Calculated properties

Sn2AuP (R3m) by DFT-r2SCAN → width of the hyperbolic frequency range 0.00 eV, mean imaginary part of the interband dielectric function from 800 to 2500 nm 51
AuRh3Ba8 (R-3m) by r²SCAN+rVV10 → minimum barium–rhodium bond distance d_min 3.03 Å, minimum barium–gold bond distance d_min 3.22 Å
PtBaSb (P6_3/mmc) by r²SCAN+rVV10 → (ρλ)_max (worst transport axis) 96.2 ×10⁻¹⁶ Ω m²
CaPu2I6 (C2/m) by r²SCAN+rVV10 → Ca 3d projected DOS at the Fermi level (states/eV per Ca atom) 0.078, Pu 6d projected DOS at the Fermi level (states/eV per Pu atom) 0.29, Pu 5f projected DOS at the Fermi level (states/eV per Pu atom) 0.53, I 5p projected DOS at the Fermi level (states/eV per I atom) 0.021